When Ti(SeO3)2 [Pa-3] is calculated with r²SCAN, the electronic permittivity by r2SCAN is 4.21.
When Ca5Ga6O14 [Cmc21] is calculated with r²SCAN, the electronic permittivity by r2SCAN is 3.23.